monoclinic HfO2 [P21/c], Si on Hf's site next to interstitial Cu, charge +2, spin 1/2, about C1 symmetry, nucleus: O with 1 Si at 1.84 Å, 1 Cu at 1.91 Å and 2 Hf at 2.40 to 2.42 Å, 1.91 Å from the atom with the most spin by r2SCAN on HSE06 geometries (remark: in a test radical the isotropic part was over 25% off the all-electron value) => ¹⁷O isotropic hyperfine coupling constant -35.4 MHz, ¹⁷O dipolar hyperfine coupling T (A∥ = a_iso + 2T) -20.8 MHz
sapphire (Al2O3), pair made of Al-site Ca and an interstitial Cu atom (Ca(Al)–Cu(i)), charge +2, spin 1, about C1 symmetry, nucleus: O with 1 Cu at 1.87 Å, 3 Al at 1.88 to 2.10 Å and 1 Ca at 2.33 Å, 1.87 Å from the atom with the most spin by DD-PBE0 on HSE06 geometries => ¹⁷O isotropic hyperfine coupling constant -20.1 MHz, ¹⁷O dipolar hyperfine coupling T (A∥ = a_iso + 2T) -17.7 MHz, ¹⁷O nuclear quadrupole coupling e²Qq/h -3.92 MHz, Voronoi atomic spin population ρ 0.187 electrons
m-ZrO2, pair made of Zr-site Ga and the O vacancy (Ga(Zr)–V(O)), charge 0, spin 1/2, on the O site with 3 Zr at a mean 2.09 Å, about C1 symmetry, nucleus: O with 1 Ga at 1.91 Å and 2 Zr at 2.04 to 2.16 Å, 4.04 Å from the atom with the most spin by r2SCAN on HSE06 geometries (remark: this charge is never the stable one; in a test radical the isotropic part was over 25% off the all-electron value) => ¹⁷O isotropic hyperfine coupling constant -22.0 MHz, ¹⁷O dipolar hyperfine coupling T (A∥ = a_iso + 2T) -2.70 MHz